Computed values

hybrid DFT (HSE06) run on h-BN [P63/mmc], interstitial Co (remark: a lower state may be missing; a charge may not be stable; this method missed its lab check) finished: most positive thermodynamically stable charge state = 2 e
DD-RSH-CAM run on B-Nb₂O₅, interstitial Cl (Clᵢ) (remark: a lower state may be missing; a further charge may be stable; this method missed its lab check) finished: most positive thermodynamically stable charge state = 5 e, lowest stable defect charge state = -1 e